| compound | case | theory | remark | result |
|---|---|---|---|---|
| a-HfO$_{2}$ (6.7 OH/nm²) | reaction O-H* + HfCl4 → O-HfCl3* + HCl at a full inhibitor layer of 1,2,4-triazole (bound by triazole + OH* → C2H2N3* + H2O; 4.2 per nm²), less one molecule per cell,, 10 Pa gas pressure, 1.19 nm² cell | transition-state theory on ωB97M-V//r2SCAN+rVV10 | not checked against measurements; an unconfirmed saddle; one patch of a glass that a learned potential made; with estimated vibrations | Arrhenius activation energy for reaction from the adsorbed state (250 °C) 1.22 eV; log10 k$_{fwd}$ (k$_{fwd}$ in s⁻¹, adsorbed reactant) at 250 °C 1.4; log10 γ (γ = reaction probability per collision) at 250 °C -1.8 |
| bare TiN(100) | reaction [C4H9S]* + Si2Cl6 → Cl* + [C4H9S]Si(SiCl3)Cl2 at a full inhibitor layer of butanethiol (bound by BuSH → C4H9S* + ½ H2; 5.6 per nm²), 1.78 nm² cell, gas at 10 Pa | transition-state theory on optB88-vdW//r2SCAN+rVV10 | not checked against measurements; from a constrained structure, not a true saddle; the reference layer relaxed to a lower form; the top may be a constrained point on the way into the layer; with estimated vibrations | Arrhenius activation energy for reaction from the adsorbed state (400 °C) 3.42 eV; log10 k$_{fwd}$ (k$_{fwd}$ in s⁻¹, adsorbed reactant) at 400 °C -13.8; log10 γ (γ = reaction probability per collision) at 400 °C -27.7 |
| clean (110) surface of tungsten | reaction HfCl4 → HfCl3* + Cl* at a full inhibitor layer of butylsilane (bound by SiH3(nBu) → SiC4H11* + ½ H2; 4.7 per nm²), 10 Pa gas pressure, 1.48 nm² cell | transition-state theory on r2SCAN+rVV10 | not checked against measurements; from a constrained structure, not a true saddle; other bonds change too; the top may be a constrained point on the way into the layer; with estimated vibrations | Arrhenius activation energy for reaction from the adsorbed state (250 °C) 1.38 eV; log10 of the prefactor of the reaction from the adsorbed state in s⁻¹ at 250 °C 11.6; log10 k$_{fwd}$ (k$_{fwd}$ in s⁻¹, adsorbed reactant) at 250 °C -1.6; log10 of the rate constant of the reverse reaction in s⁻¹ at 250 °C 4.6; log10 of the forward rate per site in s⁻¹ at 250 °C, ignoring the reverse reaction -11.6 |
| bare Mo(110) | reaction [O]* + Mo(CO)6 → [O]Mo(CO)5* + CO at a full inhibitor layer of acetic acid (bound by AcOH → C2H3O* + O* + ½ H2; 3.9 per nm²), 1.54 nm² cell, gas at 10 Pa | transition-state theory on rev-vdW-DF2//r2SCAN+rVV10 | not checked against measurements; from a constrained structure, not a true saddle; the top may be a constrained point on the way into the layer; with estimated vibrations | Arrhenius activation energy for reaction from the adsorbed state (250 °C) 1.00 eV; log10 k$_{fwd}$ (k$_{fwd}$ in s⁻¹, adsorbed reactant) at 250 °C -0.7; log10 of the rate constant of the reverse reaction in s⁻¹ at 250 °C 2.2; log10 γ (γ = reaction probability per collision) at 250 °C -13.9 |